DFT results

Calculations on the (100) orthorhombic TiGaSb surface (Fdd2) (5.3 Å thick) with rev-vdW-DF2 yield an E_vac − EF of 4.50 eV.